Formula	Symmetry	Case	Theory	Remark	Result
TiSi39C40	Pm	(010) surface	DFT-r2SCAN	on the SiC side of (010), C nearest to Si, H to C	kinetic barrier to dissociation of surface-bound CH4 with the r2SCAN meta-GGA 0.46 eV
triclinic Lu20Pa3HfZrAl15C32(001) surface	P1, No. 1	-	DFT-r2SCAN	on the LuAl7 side of (001), C next to Lu, H to C and Lu	kinetic barrier to dissociation of surface-bound CH4 with the r2SCAN meta-GGA 1.24 eV; energy barrier for dissociating gaseous CH4 on the surface (r²SCAN) 0.95 eV; r2SCAN TS energy for CH4 dissociation relative to the gas-phase molecule and clean surface 0.95 eV
tetragonal SrCa2SiO5(112) surface	P-4c2, No. 116	-	DFT-r2SCAN	on (112), C next to Ca and Sr, H to Ca, O and Sr	kinetic barrier to dissociation of surface-bound CH4 with the r2SCAN meta-GGA 0.72 eV; energy barrier for dissociating gaseous CH4 on the surface (r²SCAN) 0.55 eV; r2SCAN TS energy for CH4 dissociation relative to the gas-phase molecule and clean surface 0.55 eV
orthorhombic Sr2Ga3Ge(111) surface	Fmmm, No. 69	-	DFT-r2SCAN	on (111), C next to Sr, H to Ga and Sr	kinetic barrier to dissociation of surface-bound CH4 with the r2SCAN meta-GGA 1.38 eV; energy barrier for dissociating gaseous CH4 on the surface (r²SCAN) 1.22 eV; r2SCAN TS energy for CH4 dissociation relative to the gas-phase molecule and clean surface 1.22 eV
tetragonal Y2RuIr(102) surface	P4/mmm, No. 123	-	DFT-r2SCAN	on (102), C next to Ru and Y, H to Ru	kinetic barrier to dissociation of surface-bound CH4 with the r2SCAN meta-GGA 0.18 eV; energy barrier for dissociating gaseous CH4 on the surface (r²SCAN) 0.05 eV; r2SCAN TS energy for CH4 dissociation relative to the gas-phase molecule and clean surface 0.05 eV